Q: What does HSE06 give for a sheet of Sn2SeTe?
A: The ionization energy is 4.15 eV.

Task: estimate the r2SCAN result for a 2D sheet of SnGeBi4Se8 (remark: doubtful).
Answer: ionization energy 5.74 eV

Task: estimate the PBEsol result for a 2D sheet of ZrSe3 (zirconium triselenide) (in-plane strain: +1.2%, biaxial).
Answer: ionization energy 5.33 eV